Simulation summary

When P42/nmc tetragonal HfO2:(Al,F), Al on 3.12% of cation sites, F on 1.56% of anion sites (unstressed, disorder represented by a single Hf31AlO63F quasirandom cell) is calculated with r2SCAN+rVV10 (remark: the tetragonal cell is distorted, and is tetragonal only on average), the mean atomic charge of Al from Bader analysis is 2.60 e, the mean atomic charge of Hf from Bader analysis is 2.73 e, the mean atomic charge of O from Bader analysis is -1.37 e and the mean atomic charge of F from Bader analysis is -0.88 e.
When polar o-Hf0.5Zr0.5O2 with 6.25% of the cations replaced by Al and 1.56% of the O sites left vacant as compensation (on a (001) polar-phase template at 0% epitaxial strain, in its own energetically favored orientation, one Hf15Zr15Al2O63 quasirandom configuration) is calculated with r2SCAN+rVV10, the mean atomic charge of Al from Bader analysis is 2.59 e, the mean atomic charge of Hf from Bader analysis is 2.73 e, the mean atomic charge of Zr from Bader analysis is 2.69 e and the mean atomic charge of O from Bader analysis is -1.37 e.
We ran r2SCAN+rVV10 on layered hexagonal (held flat) AlN with Er on 50% of the cation sites (stress-free, one quasi-random Al24Er24N48 cell) and found that its mean atomic charge of Al from Bader analysis is 2.48 e, its mean atomic charge of Er from Bader analysis is 1.90 e and its mean atomic charge of N from Bader analysis is -2.19 e.
We ran r2SCAN+rVV10 on h-BN-like bulk AlN (layers kept flat) with 18.8% of the cations replaced by Ca and 6.25% of the N atoms removed for charge compensation (unstressed, disorder represented by a single Al39Ca9N45 quasirandom cell) and found that its mean atomic charge of Al from Bader analysis is 2.50 e, its mean atomic charge of Ca from Bader analysis is 1.39 e and its mean atomic charge of N from Bader analysis is -2.44 e.
When NaCl-type Al0.75Sc0.25N with beryllium substituting for 6.25% of the cations and charge-balancing vacancies at 2.08% of the nitrogen positions (unstressed, disorder represented by a single Al33Sc12Be3N47 quasirandom cell) is calculated with r2SCAN+rVV10, the mean atomic charge of Al from Bader analysis is 2.52 e, the mean atomic charge of Sc from Bader analysis is 1.89 e, the mean atomic charge of Be from Bader analysis is 1.73 e and the mean atomic charge of N from Bader analysis is -2.37 e.
When wurtzite AlN with Be on 8.33% of the cation sites and Si on 8.33% of the cation sites (stress-free, one quasi-random Al40Be4Si4N48 cell) is calculated with r2SCAN+rVV10, the mean atomic charge of Al from Bader analysis is 2.50 e, the mean atomic charge of Be from Bader analysis is 1.73 e, the mean atomic charge of Si from Bader analysis is 3.15 e and the mean atomic charge of N from Bader analysis is -2.49 e.
When antipolar orthorhombic (Pbca) ZrO2 doped with 6.25 cat.% Al, charge-compensated by oxygen vacancies on 1.56% of the O sites (unstressed, disorder represented by a single Zr30Al2O63 quasirandom cell) is calculated with r2SCAN+rVV10, the mean atomic charge of Al from Bader analysis is 2.59 e, the mean atomic charge of Zr from Bader analysis is 2.69 e and the mean atomic charge of O from Bader analysis is -1.36 e.
When wurtzite-structure AlN with 33.3% of its cation sites occupied by Lu (film orientation (0001), -2% biaxial strain, Al32Lu16N48 simulation cell, one quasi-random structure) is calculated with r2SCAN+rVV10, the mean atomic charge of Al from Bader analysis is 2.49 e, the mean atomic charge of Lu from Bader analysis is 1.91 e and the mean atomic charge of N from Bader analysis is -2.30 e.
When monoclinic (P21/c) HfO2 where Al and Sc occupy 6.25% and 6.25% of the cation sites and compensating vacancies occupy 3.12% of the O sites (unstressed, disorder represented by a single Hf28Al2Sc2O62 quasirandom cell) is calculated with r2SCAN+rVV10, the mean atomic charge of Al from Bader analysis is 2.59 e, the mean atomic charge of Hf from Bader analysis is 2.71 e, the mean atomic charge of Sc from Bader analysis is 2.13 e and the mean atomic charge of O from Bader analysis is -1.38 e.
When aluminum- and gallium-doped Pca2_1 Hf0.5Zr0.5O2 with the two dopants on 6.25% and 6.25% of the cation sites respectively and 3.12% of the O sites vacant for charge compensation (unstressed, disorder represented by a single Hf14Zr14Al2Ga2O62 quasirandom cell) is calculated with r2SCAN+rVV10 (remark: the polar phase is strongly distorted), the mean atomic charge of Al from Bader analysis is 2.59 e, the mean atomic charge of Hf from Bader analysis is 2.72 e, the mean atomic charge of Zr from Bader analysis is 2.68 e, the mean atomic charge of Ga from Bader analysis is 2.01 e and the mean atomic charge of O from Bader analysis is -1.37 e.
When Al0.67Sc0.33N in the flat-layer P6_3/mmc-type hexagonal structure (planarity imposed), 8.33% of cation sites occupied by Ga (film constrained in plane to the (0001) net of the wurtzite phase, equibiaxial strain +1%, alloy modeled by one Al28Sc16Ga4N48 SQS) is calculated with r2SCAN+rVV10, the mean atomic charge of Al from Bader analysis is 2.52 e, the mean atomic charge of Sc from Bader analysis is 1.86 e, the mean atomic charge of Ga from Bader analysis is 1.68 e and the mean atomic charge of N from Bader analysis is -2.23 e.
When wurtzite Al0.75Sc0.25N with substitutional Ti (8.33% of cations) and substitutional C (8.33% of anions) (unstressed, disorder represented by a single Al32Sc12Ti4C4N44 quasirandom cell) is calculated with r2SCAN+rVV10, the mean atomic charge of Al from Bader analysis is 2.49 e, the mean atomic charge of Ti from Bader analysis is 1.94 e, the mean atomic charge of Sc from Bader analysis is 1.89 e, the mean atomic charge of N from Bader analysis is -2.27 e and the mean atomic charge of C from Bader analysis is -2.50 e.
When Al0.67Sc0.33N in the flat-layer P6_3/mmc-type hexagonal structure (planarity imposed), 16.7% of cation sites occupied by Ga (film constrained in plane to the (0001) net of the wurtzite phase, equibiaxial strain 0%, alloy modeled by one Al24Sc16Ga8N48 SQS) is calculated with r2SCAN+rVV10, the mean atomic charge of Al from Bader analysis is 2.51 e, the mean atomic charge of Sc from Bader analysis is 1.86 e, the mean atomic charge of Ga from Bader analysis is 1.69 e and the mean atomic charge of N from Bader analysis is -2.16 e.
When AlN in the flat-layer P6_3/mmc-type hexagonal structure (planarity imposed), 8.33% of cation sites occupied by Dy (unstressed, disorder represented by a single Al44Dy4N48 quasirandom cell) is calculated with r2SCAN+rVV10, the mean atomic charge of Al from Bader analysis is 2.52 e, the mean atomic charge of Dy from Bader analysis is 1.86 e and the mean atomic charge of N from Bader analysis is -2.46 e.
We ran r2SCAN+rVV10 on layered hexagonal (held flat) AlN with compensating vacancies on 2.08% of the cation sites and compensating vacancies on 2.08% of the N sites (Al47N47 periodic cell, no epitaxial constraint, relaxed lattice) and found that its mean atomic charge of Al from Bader analysis is 2.52 e and its mean atomic charge of N from Bader analysis is -2.52 e.
When wurtzite-structure AlN with 16.7% of its cation sites occupied by In (film orientation (0001), +2% biaxial strain, Al40In8N48 simulation cell, one quasi-random structure) is calculated with r2SCAN+rVV10, the mean atomic charge of Al from Bader analysis is 2.49 e, the mean atomic charge of In from Bader analysis is 1.56 e and the mean atomic charge of N from Bader analysis is -2.34 e.
We ran r2SCAN+rVV10 on NaCl-type Al0.83Sc0.17N with Y substituting 8.33% of the cations (unstressed, disorder represented by a single Al36Sc8Y4N48 quasirandom cell) and found that its mean atomic charge of Al from Bader analysis is 2.52 e, its mean atomic charge of Sc from Bader analysis is 1.89 e, its mean atomic charge of Y from Bader analysis is 1.97 e and its mean atomic charge of N from Bader analysis is -2.37 e.
We ran r2SCAN+rVV10 on wurtzite-structure Al0.75Sc0.25N with 8.33% of its cation sites occupied by B (film orientation (0001), +3% biaxial strain, Al32Sc12B4N48 simulation cell, one quasi-random structure) and found that its mean atomic charge of Al from Bader analysis is 2.49 e, its mean atomic charge of B from Bader analysis is 2.24 e, its mean atomic charge of Sc from Bader analysis is 1.90 e and its mean atomic charge of N from Bader analysis is -2.32 e.
We ran r2SCAN+rVV10 on zinc- and silicon-codoped wurtzite AlN, with 8.33% and 8.33% of cation sites occupied, respectively (film orientation (0001), +2% biaxial strain, Al40Zn4Si4N48 simulation cell, one quasi-random structure) and found that its mean atomic charge of Al from Bader analysis is 2.50 e, its mean atomic charge of Zn from Bader analysis is 1.10 e, its mean atomic charge of Si from Bader analysis is 3.13 e and its mean atomic charge of N from Bader analysis is -2.43 e.
When O-deficient, Al-doped monoclinic ZrO2 (P21/c), 6.25% of cation sites holding Al and 1.56% of O sites empty for charge neutrality (on a (001) polar-phase template at -1% epitaxial strain, in its own energetically favored orientation, one Zr30Al2O63 quasirandom configuration) is calculated with r2SCAN+rVV10, the mean atomic charge of Al from Bader analysis is 2.59 e, the mean atomic charge of Zr from Bader analysis is 2.68 e and the mean atomic charge of O from Bader analysis is -1.36 e.
When wurtzite-structure AlN with 8.33% of its cation sites occupied by Gd (film orientation (0001), +3% biaxial strain, Al44Gd4N48 simulation cell, one quasi-random structure) is calculated with r2SCAN+rVV10, the mean atomic charge of Al from Bader analysis is 2.49 e, the mean atomic charge of Gd from Bader analysis is 1.90 e and the mean atomic charge of N from Bader analysis is -2.44 e.
We ran r2SCAN+rVV10 on NaCl-type Al0.83Sc0.17N with In substituting 16.7% of the cations (unstressed, disorder represented by a single Al32Sc8In8N48 quasirandom cell) and found that its mean atomic charge of Al from Bader analysis is 2.52 e, its mean atomic charge of Sc from Bader analysis is 1.91 e, its mean atomic charge of In from Bader analysis is 1.69 e and its mean atomic charge of N from Bader analysis is -2.28 e.
When HfO2:Al,Ce (antipolar Pbca, Al = 6.25% of cations, Ce = 3.12% of cations, compensating V_O = 1.56% of O sites) (unstressed, disorder represented by a single Hf29Al2CeO63 quasirandom cell) is calculated with r2SCAN+rVV10, the mean atomic charge of Al from Bader analysis is 2.60 e, the mean atomic charge of Hf from Bader analysis is 2.72 e, the mean atomic charge of Ce from Bader analysis is 2.39 e and the mean atomic charge of O from Bader analysis is -1.37 e.
We ran r2SCAN+rVV10 on wurtzite Al0.75Sc0.25N with Ti on 18.8% of the cation sites and compensating vacancies on 6.25% of the cation sites (stress-free, one quasi-random Al24Sc12Ti9N48 cell) and found that its mean atomic charge of Al from Bader analysis is 2.50 e, its mean atomic charge of Ti from Bader analysis is 2.04 e, its mean atomic charge of Sc from Bader analysis is 1.90 e and its mean atomic charge of N from Bader analysis is -2.11 e.
When t-phase HfO2 (P42/nmc) with 12.5% Al (cation-site basis) and 3.12% compensating O vacancies (O-site basis) (on a (111) polar-phase template at 0% epitaxial strain, in its own energetically favored orientation, one Hf28Al4O62 quasirandom configuration) is calculated with r2SCAN+rVV10 (remark: the tetragonal cell is distorted, and is tetragonal only on average), the mean atomic charge of Al from Bader analysis is 2.58 e, the mean atomic charge of Hf from Bader analysis is 2.73 e and the mean atomic charge of O from Bader analysis is -1.40 e.
When zinc- and silicon-codoped wurtzite Al0.67Sc0.33N, with 2.08% and 2.08% of cation sites occupied, respectively (unstressed, disorder represented by a single Al30Sc16SiZnN48 quasirandom cell) is calculated with r2SCAN+rVV10, the mean atomic charge of Al from Bader analysis is 2.49 e, the mean atomic charge of Sc from Bader analysis is 1.88 e, the mean atomic charge of Zn from Bader analysis is 1.07 e, the mean atomic charge of Si from Bader analysis is 3.13 e and the mean atomic charge of N from Bader analysis is -2.27 e.
When (Ca, Zr) co-doped layered hexagonal AlN with 4.17% Ca and 4.17% Zr on the cation sites, layers held flat (unstressed, disorder represented by a single Al44Ca2Zr2N48 quasirandom cell) is calculated with r2SCAN+rVV10, the mean atomic charge of Al from Bader analysis is 2.52 e, the mean atomic charge of Ca from Bader analysis is 1.38 e, the mean atomic charge of Zr from Bader analysis is 2.32 e and the mean atomic charge of N from Bader analysis is -2.46 e.
When zincblende Al0.67Sc0.33N with 4.17% Y cation substitution (unstressed, disorder represented by a single Al30Sc16Y2N48 quasirandom cell) is calculated with r2SCAN+rVV10, the mean atomic charge of Al from Bader analysis is 2.48 e, the mean atomic charge of Sc from Bader analysis is 1.86 e, the mean atomic charge of Y from Bader analysis is 1.95 e and the mean atomic charge of N from Bader analysis is -2.25 e.
When wurtzite Al0.75Sc0.25N with compensating vacancies on 2.08% of the cation sites and compensating vacancies on 2.08% of the N sites (stress-free, one quasi-random Al35Sc12N47 cell) is calculated with r2SCAN+rVV10, the mean atomic charge of Al from Bader analysis is 2.49 e, the mean atomic charge of Sc from Bader analysis is 1.88 e and the mean atomic charge of N from Bader analysis is -2.34 e.
When tetragonal (P42/nmc) ZrO2 with Al on 6.25% of the cation sites, Ge on 3.12% of the cation sites and compensating vacancies on 1.56% of the O sites (stress-free, one quasi-random Zr29Al2GeO63 cell) is calculated with r2SCAN+rVV10, the mean atomic charge of Al from Bader analysis is 2.58 e, the mean atomic charge of Zr from Bader analysis is 2.69 e, the mean atomic charge of Ge from Bader analysis is 2.50 e and the mean atomic charge of O from Bader analysis is -1.36 e.
When Al0.75Sc0.25N in the flat-layer P6_3/mmc-type hexagonal structure (planarity imposed), 12.5% of cation sites occupied by La (unstressed, disorder represented by a single Al30Sc12La6N48 quasirandom cell) is calculated with r2SCAN+rVV10, the mean atomic charge of Al from Bader analysis is 2.49 e, the mean atomic charge of La from Bader analysis is 1.79 e, the mean atomic charge of Sc from Bader analysis is 1.88 e and the mean atomic charge of N from Bader analysis is -2.25 e.
When (B, Y) co-doped layered hexagonal AlN with 16.7% B and 16.7% Y on the cation sites, layers held flat (unstressed, disorder represented by a single Al32B8Y8N48 quasirandom cell) is calculated with r2SCAN+rVV10, the mean atomic charge of Al from Bader analysis is 2.50 e, the mean atomic charge of B from Bader analysis is 2.21 e, the mean atomic charge of Y from Bader analysis is 1.99 e and the mean atomic charge of N from Bader analysis is -2.37 e.